Simulation summary

HISS predicts that MgLaLuSiO6 (R3, no. 146) (remark: doubtful: it includes the strain energy of another functional's geometry) has an excess enthalpy over a mechanical mixture of R-3 MgLa2SiO6 and R-3 MgLu2SiO6 of 24.42 meV per atom.